We ran DFT-r2SCAN on Ta3WIr4 (Pmmm, no. 47) and found that its Drude plasma frequency is 6.03 eV, its r.m.s. Fermi speed is 6.42 ×10⁵ m/s, its electrical resistivity times electron MFP is 9.23 ×10⁻¹⁶ Ω m², its minimum unscreened plasma frequency is 5.31 eV, its largest principal plasma frequency is 6.89 eV and its resistivity scaling figure of merit ρλ for the best axis is 7.51 ×10⁻¹⁶ Ω m².

When Ru3Zn (P-6m2, no. 187) is calculated with DFT-r2SCAN, the Drude plasma frequency is 5.86 eV, the r.m.s. Fermi speed is 5.96 ×10⁵ m/s, the electrical resistivity times electron MFP is 8.80 ×10⁻¹⁶ Ω m², the minimum unscreened plasma frequency is 3.42 eV, the largest principal plasma frequency is 6.76 eV and the resistivity scaling figure of merit ρλ for the best axis is 6.75 ×10⁻¹⁶ Ω m².

When Ti4Fe3Co2 (P-3m1, no. 164) is calculated with DFT-r2SCAN, the Drude plasma frequency is 3.42 eV, the r.m.s. Fermi speed is 3.82 ×10⁵ m/s, the electrical resistivity times electron MFP is 16.8 ×10⁻¹⁶ Ω m², the minimum unscreened plasma frequency is 3.12 eV, the largest principal plasma frequency is 3.57 eV and the resistivity scaling figure of merit ρλ for the best axis is 15.7 ×10⁻¹⁶ Ω m².

When Dy9Sb5O5 (P4/n) is calculated with DFT-r2SCAN, the Drude plasma frequency is 2.30 eV, the r.m.s. Fermi speed is 4.47 ×10⁵ m/s, the electrical resistivity times electron MFP is 45.4 ×10⁻¹⁶ Ω m², the minimum unscreened plasma frequency is 1.09 eV, the largest principal plasma frequency is 2.71 eV and the resistivity scaling figure of merit ρλ for the best axis is 33.7 ×10⁻¹⁶ Ω m².

We ran DFT-r2SCAN on Sc5CoCu2 (Pbam) and found that its Drude plasma frequency is 2.45 eV, its r.m.s. Fermi speed is 2.32 ×10⁵ m/s, its electrical resistivity times electron MFP is 20.2 ×10⁻¹⁶ Ω m², its minimum unscreened plasma frequency is 1.73 eV, its largest principal plasma frequency is 3.10 eV and its resistivity scaling figure of merit ρλ for the best axis is 13.9 ×10⁻¹⁶ Ω m².

We ran DFT-r2SCAN on Ca3Rh (P63/m, no. 176) and found that its Drude plasma frequency is 2.33 eV, its r.m.s. Fermi speed is 3.91 ×10⁵ m/s, its electrical resistivity times electron MFP is 36.9 ×10⁻¹⁶ Ω m², its minimum unscreened plasma frequency is 2.32 eV, its largest principal plasma frequency is 2.36 eV and its resistivity scaling figure of merit ρλ for the best axis is 36.3 ×10⁻¹⁶ Ω m².

When Ba2GeN2 (Cmce, no. 64) is calculated with DFT-r2SCAN, the Drude plasma frequency is 0.74 eV, the r.m.s. Fermi speed is 2.81 ×10⁵ m/s, the electrical resistivity times electron MFP is 262 ×10⁻¹⁶ Ω m², the minimum unscreened plasma frequency is 0.37 eV, the largest principal plasma frequency is 1.05 eV and the resistivity scaling figure of merit ρλ for the best axis is 143 ×10⁻¹⁶ Ω m².

When LiPd2Au5 (I4/mmm, no. 139) is calculated with DFT-r2SCAN, the Drude plasma frequency is 6.36 eV, the r.m.s. Fermi speed is 9.54 ×10⁵ m/s, the electrical resistivity times electron MFP is 11.9 ×10⁻¹⁶ Ω m², the minimum unscreened plasma frequency is 6.05 eV, the largest principal plasma frequency is 6.51 eV and the resistivity scaling figure of merit ρλ for the best axis is 11.3 ×10⁻¹⁶ Ω m².

When Bi2Te (I41/amd, no. 141) is calculated with r2SCAN+rVV10, the Drude plasma frequency is 4.15 eV, the r.m.s. Fermi speed is 8.68 ×10⁵ m/s, the electrical resistivity times electron MFP is 26.8 ×10⁻¹⁶ Ω m², the minimum unscreened plasma frequency is 3.89 eV, the largest principal plasma frequency is 4.27 eV and the resistivity scaling figure of merit ρλ for the best axis is 25.6 ×10⁻¹⁶ Ω m².

When Ca2Pt2Cd (Immm, no. 71) is calculated with DFT-r2SCAN, the Drude plasma frequency is 4.97 eV, the r.m.s. Fermi speed is 7.04 ×10⁵ m/s, the electrical resistivity times electron MFP is 15.0 ×10⁻¹⁶ Ω m², the minimum unscreened plasma frequency is 4.27 eV, the largest principal plasma frequency is 5.47 eV and the resistivity scaling figure of merit ρλ for the best axis is 12.0 ×10⁻¹⁶ Ω m².

When Ni6InSb (Pmm2, no. 25) is calculated with DFT-r2SCAN, the Drude plasma frequency is 4.13 eV, the r.m.s. Fermi speed is 3.71 ×10⁵ m/s, the electrical resistivity times electron MFP is 11.1 ×10⁻¹⁶ Ω m², the minimum unscreened plasma frequency is 3.59 eV, the largest principal plasma frequency is 4.51 eV and the resistivity scaling figure of merit ρλ for the best axis is 9.24 ×10⁻¹⁶ Ω m².

When LaZn2Al3 (P6/mmm, no. 191) is calculated with DFT-r2SCAN, the Drude plasma frequency is 5.94 eV, the r.m.s. Fermi speed is 7.12 ×10⁵ m/s, the electrical resistivity times electron MFP is 10.7 ×10⁻¹⁶ Ω m², the minimum unscreened plasma frequency is 5.78 eV, the largest principal plasma frequency is 6.02 eV and the resistivity scaling figure of merit ρλ for the best axis is 10.6 ×10⁻¹⁶ Ω m².

When Pd3Pt2Ag (P4/mmm, no. 123) is calculated with DFT-r2SCAN, the Drude plasma frequency is 5.67 eV, the r.m.s. Fermi speed is 3.95 ×10⁵ m/s, the electrical resistivity times electron MFP is 7.83 ×10⁻¹⁶ Ω m², the minimum unscreened plasma frequency is 4.71 eV, the largest principal plasma frequency is 6.09 eV and the resistivity scaling figure of merit ρλ for the best axis is 6.63 ×10⁻¹⁶ Ω m².

When Mg2AgAu (P4/mmm, no. 123) is calculated with DFT-r2SCAN, the Drude plasma frequency is 8.23 eV, the r.m.s. Fermi speed is 13.1 ×10⁵ m/s, the electrical resistivity times electron MFP is 9.77 ×10⁻¹⁶ Ω m², the minimum unscreened plasma frequency is 8.12 eV, the largest principal plasma frequency is 8.28 eV and the resistivity scaling figure of merit ρλ for the best axis is 9.60 ×10⁻¹⁶ Ω m².

When PtCu2Au8 (C2/m) is calculated with DFT-r2SCAN, the Drude plasma frequency is 7.09 eV, the r.m.s. Fermi speed is 10.2 ×10⁵ m/s, the electrical resistivity times electron MFP is 10.3 ×10⁻¹⁶ Ω m², the minimum unscreened plasma frequency is 6.98 eV, the largest principal plasma frequency is 7.18 eV and the resistivity scaling figure of merit ρλ for the best axis is 10.1 ×10⁻¹⁶ Ω m².

When La3Zn2Al7 (R-3m, no. 166) is calculated with DFT-r2SCAN, the Drude plasma frequency is 3.00 eV, the r.m.s. Fermi speed is 5.13 ×10⁵ m/s, the electrical resistivity times electron MFP is 29.6 ×10⁻¹⁶ Ω m², the minimum unscreened plasma frequency is 2.91 eV, the largest principal plasma frequency is 3.05 eV and the resistivity scaling figure of merit ρλ for the best axis is 28.3 ×10⁻¹⁶ Ω m².

We ran DFT-r2SCAN on ScRhAu4 (C2/m, no. 12) and found that its Drude plasma frequency is 4.05 eV, its r.m.s. Fermi speed is 4.45 ×10⁵ m/s, its electrical resistivity times electron MFP is 14.9 ×10⁻¹⁶ Ω m², its minimum unscreened plasma frequency is 3.88 eV, its largest principal plasma frequency is 4.31 eV and its resistivity scaling figure of merit ρλ for the best axis is 12.7 ×10⁻¹⁶ Ω m².

We ran DFT-r2SCAN on VMnIrAl (F-43m, no. 216) and found that its Drude plasma frequency is 1.44 eV, its r.m.s. Fermi speed is 3.02 ×10⁵ m/s and its electrical resistivity times electron MFP is 73.8 ×10⁻¹⁶ Ω m².

We ran DFT-r2SCAN on Mg8Sn (I4/mmm, no. 139) and found that its Drude plasma frequency is 6.59 eV, its r.m.s. Fermi speed is 9.93 ×10⁵ m/s, its electrical resistivity times electron MFP is 11.9 ×10⁻¹⁶ Ω m², its minimum unscreened plasma frequency is 6.40 eV, its largest principal plasma frequency is 6.96 eV and its resistivity scaling figure of merit ρλ for the best axis is 10.9 ×10⁻¹⁶ Ω m².

We ran DFT-r2SCAN on TiMnPt2Ga2 (P-3m1, no. 164) and found that its Drude plasma frequency is 5.46 eV, its r.m.s. Fermi speed is 6.66 ×10⁵ m/s, its electrical resistivity times electron MFP is 11.5 ×10⁻¹⁶ Ω m², its minimum unscreened plasma frequency is 5.37 eV, its largest principal plasma frequency is 5.64 eV and its resistivity scaling figure of merit ρλ for the best axis is 10.4 ×10⁻¹⁶ Ω m².

We ran DFT-r2SCAN on NbPd9Sb2 (P4/mmm, no. 123) and found that its Drude plasma frequency is 3.26 eV, its r.m.s. Fermi speed is 3.09 ×10⁵ m/s, its electrical resistivity times electron MFP is 15.8 ×10⁻¹⁶ Ω m², its minimum unscreened plasma frequency is 2.72 eV, its largest principal plasma frequency is 3.50 eV and its resistivity scaling figure of merit ρλ for the best axis is 13.9 ×10⁻¹⁶ Ω m².

We ran DFT-r2SCAN on Ba7Al4Si9 (Fmm2, no. 42) and found that its Drude plasma frequency is 1.31 eV, its r.m.s. Fermi speed is 2.53 ×10⁵ m/s, its electrical resistivity times electron MFP is 80.4 ×10⁻¹⁶ Ω m², its minimum unscreened plasma frequency is 0.94 eV, its largest principal plasma frequency is 1.80 eV and its resistivity scaling figure of merit ρλ for the best axis is 47.0 ×10⁻¹⁶ Ω m².

We ran DFT-r2SCAN on La2Ir4AuSn3 (P-4m2, no. 115) and found that its Drude plasma frequency is 3.18 eV, its r.m.s. Fermi speed is 3.98 ×10⁵ m/s, its electrical resistivity times electron MFP is 21.1 ×10⁻¹⁶ Ω m², its minimum unscreened plasma frequency is 2.00 eV, its largest principal plasma frequency is 3.64 eV and its resistivity scaling figure of merit ρλ for the best axis is 16.7 ×10⁻¹⁶ Ω m².

We ran DFT-r2SCAN on Sc6AsTe3Se2 (C2/m) and found that its Drude plasma frequency is 2.77 eV, its r.m.s. Fermi speed is 3.68 ×10⁵ m/s, its electrical resistivity times electron MFP is 25.3 ×10⁻¹⁶ Ω m², its minimum unscreened plasma frequency is 1.85 eV, its largest principal plasma frequency is 3.14 eV and its resistivity scaling figure of merit ρλ for the best axis is 20.1 ×10⁻¹⁶ Ω m².

When Sr3Ag4Sb4 (Immm, no. 71) is calculated with r2SCAN+rVV10, the Drude plasma frequency is 2.16 eV, the r.m.s. Fermi speed is 5.50 ×10⁵ m/s, the electrical resistivity times electron MFP is 61.7 ×10⁻¹⁶ Ω m², the minimum unscreened plasma frequency is 0.72 eV, the largest principal plasma frequency is 2.75 eV and the resistivity scaling figure of merit ρλ for the best axis is 40.5 ×10⁻¹⁶ Ω m².

When Sc2PdGa3 (Fmmm) is calculated with DFT-r2SCAN, the Drude plasma frequency is 4.14 eV, the r.m.s. Fermi speed is 4.53 ×10⁵ m/s, the electrical resistivity times electron MFP is 14.2 ×10⁻¹⁶ Ω m², the minimum unscreened plasma frequency is 3.18 eV, the largest principal plasma frequency is 5.48 eV and the resistivity scaling figure of merit ρλ for the best axis is 8.71 ×10⁻¹⁶ Ω m².

We ran DFT-r2SCAN on Zr2NbIn (P4/mmm, no. 123) and found that its Drude plasma frequency is 3.66 eV, its r.m.s. Fermi speed is 3.86 ×10⁵ m/s, its electrical resistivity times electron MFP is 15.0 ×10⁻¹⁶ Ω m², its minimum unscreened plasma frequency is 3.39 eV, its largest principal plasma frequency is 4.15 eV and its resistivity scaling figure of merit ρλ for the best axis is 11.8 ×10⁻¹⁶ Ω m².

We ran DFT-r2SCAN on Ta5Ru6Ge (Immm, no. 71) and found that its Drude plasma frequency is 3.20 eV, its r.m.s. Fermi speed is 2.72 ×10⁵ m/s, its electrical resistivity times electron MFP is 14.4 ×10⁻¹⁶ Ω m², its minimum unscreened plasma frequency is 2.70 eV, its largest principal plasma frequency is 3.92 eV and its resistivity scaling figure of merit ρλ for the best axis is 10.0 ×10⁻¹⁶ Ω m².

When MgGaAl (F-43m, no. 216) is calculated with DFT-r2SCAN, the Drude plasma frequency is 3.78 eV, the r.m.s. Fermi speed is 7.65 ×10⁵ m/s and the electrical resistivity times electron MFP is 27.5 ×10⁻¹⁶ Ω m².

When La4RhPt3 (Pmm2, no. 25) is calculated with DFT-r2SCAN, the Drude plasma frequency is 4.41 eV, the r.m.s. Fermi speed is 5.24 ×10⁵ m/s, the electrical resistivity times electron MFP is 14.1 ×10⁻¹⁶ Ω m², the minimum unscreened plasma frequency is 3.51 eV, the largest principal plasma frequency is 4.97 eV and the resistivity scaling figure of merit ρλ for the best axis is 11.3 ×10⁻¹⁶ Ω m².

We ran DFT-r2SCAN on WCr2Al (Imm2, no. 44) and found that its Drude plasma frequency is 0.53 eV, its r.m.s. Fermi speed is 2.37 ×10⁵ m/s, its electrical resistivity times electron MFP is 441 ×10⁻¹⁶ Ω m², its minimum unscreened plasma frequency is 0.41 eV, its largest principal plasma frequency is 0.67 eV and its resistivity scaling figure of merit ρλ for the best axis is 287 ×10⁻¹⁶ Ω m².

When Rh4PdZn5 (P4/mmm, no. 123) is calculated with DFT-r2SCAN, the Drude plasma frequency is 6.20 eV, the r.m.s. Fermi speed is 7.53 ×10⁵ m/s, the electrical resistivity times electron MFP is 10.0 ×10⁻¹⁶ Ω m², the minimum unscreened plasma frequency is 5.36 eV, the largest principal plasma frequency is 6.58 eV and the resistivity scaling figure of merit ρλ for the best axis is 8.51 ×10⁻¹⁶ Ω m².